crystal & case & theory & remark & most stable charge state for EF at the valence band maximum of orthorhombic HfO₂ [e] & stable charge state with the Fermi level at the CBM of orthorhombic HfO₂ [e] \\
\hline
interstitial H near the interface of orthorhombic HfO2(100) on amorphous SiO2 & 1.0 Å into the amorphous SiO2 from interface 2, bonded to 1 O at charge +1, bonded to 1 Hf + 1 Si at charge -1 & HSE06 hybrid DFT & one site in one model; shallow levels aren't counted & 1 & -1 \\
O vacancy near the interface of orthorhombic HfO₂(100) on amorphous Al₂O₃ & distance to interface 1 = 4.2 Å, in a-Al₂O₃, Al coordination number 3 & HISS & one site in one model; shallow levels aren't counted; a lower structure may be missing & 2 & 0.00 \\